DFT results

r²SCAN+rVV10 run on In₅Se₆ in C2/m, No. 12 finished: theoretical E_gap = 0.00 eV
DFT-HSE06 run on Mo₂N₆W in P3m1, No. 156 finished: theoretical E_gap = 1.48 eV
DFT-HSE06 run on HfTe₈V₆ in P3̄m1, No. 164 finished: theoretical E_gap = 0.86 eV
DFT-HSE06 run on Ag7Zn7Fe3GaO3F27 in P3 finished: theoretical E_gap = 2.85 eV
DFT-r2SCAN run on B₂BeMn₅ in I4/mcm, No. 140 finished: theoretical E_gap = 0.00 eV
DFT-HSE06 run on Mg₂P₂O₆·10H₂O in P1̄, No. 2 finished: theoretical E_gap = 5.89 eV
DFT-HSE06 run on Bi2TiO5 in P4mm finished: theoretical E_gap = 2.75 eV
GW (G₀W₀@HSE06) run on zinc telluride in R3̄, No. 148, start: HSE06 finished: theoretical E_gap = 3.21 eV [lab value: ZnTe (sphalerite, F-43m): band gap = 2.2 eV]
DFT-HSE06 run on As₂HgSn in I4̄2d, No. 122 finished: theoretical E_gap = 0.00 eV
DFT-HSE06 run on CdHgP₄Si₂ in I4̄, No. 82 finished: theoretical E_gap = 2.02 eV
r²SCAN+U+rVV10 run on FeO(OH) in R3m finished: theoretical E_gap = 2.57 eV
DFT-r2SCAN run on GePdSn in P2₁/m, No. 11 finished: theoretical E_gap = 0.00 eV
r²SCAN+rVV10 run on Cs2HgSnO4 in I-4 finished: theoretical E_gap = 1.57 eV
r²SCAN+rVV10 run on Ag₁₀Cu₈Mg₂O₁₅ in I4₁/a, No. 88 finished: theoretical E_gap = 0.87 eV
r²SCAN+U run on HgNiO₂ in R3̄m, No. 166 finished: theoretical E_gap = 1.39 eV
DFT-HSE06 run on KGd4H3Br8 in Pm finished: theoretical E_gap = 1.08 eV
DFT-HSE06 run on magnesium germanium arsenide in P4₁2₁2, No. 92 finished: theoretical E_gap = 1.41 eV
DFT-r2SCAN run on CrFeLaMnN₄ in P3₁, No. 144 finished: theoretical E_gap = 0.00 eV
DFT-r2SCAN run on calcium perchlorate in P3̄, No. 147 finished: theoretical E_gap = 6.81 eV
DFT-r2SCAN run on Mn₄N₃ in Pm3̄m, No. 221 finished: theoretical E_gap = 0.00 eV
DFT-r2SCAN run on B₂BeTi₄ in P2₁/c, No. 14 finished: theoretical E_gap = 0.00 eV
DFT-r2SCAN run on Re3C in Pnma, no spin finished: theoretical E_gap = 0.00 eV
DFT-HSE06 run on Lu₆O₄₂Rb₈SnSr₆Te₇ in R3̄, No. 148 finished: theoretical E_gap = 3.72 eV
DFT-HSE06 run on La3BiS3 in R3c finished: theoretical E_gap = 0.84 eV
DFT-r2SCAN run on HMn₃Rh in Ama2, No. 40 finished: theoretical E_gap = 0.00 eV
DFT-r2SCAN run on NiPrSb in F4̄3m, No. 216 (remark: 4f levels left out) finished: theoretical E_gap = 0.51 eV
r²SCAN+rVV10 run on Si2O3I2 in P321 finished: theoretical E_gap = 4.49 eV
DFT-r2SCAN run on ZrNb2O5 in P-1 finished: theoretical E_gap = 0.88 eV
DFT-r2SCAN run on transjordanite (dinickel phosphide) finished: theoretical E_gap = 0.00 eV [lab value: band gap = 0 eV (metallic, no gap)]
DFT-HSE06 run on B₆LiMoNb in P6̄m2, No. 187 finished: theoretical E_gap = 0.00 eV
DFT-r2SCAN run on Tl3GaSb4 in P-43m finished: theoretical E_gap = 0.00 eV
DFT-r2SCAN run on W2Be2C3 in R-3m finished: theoretical E_gap = 0.00 eV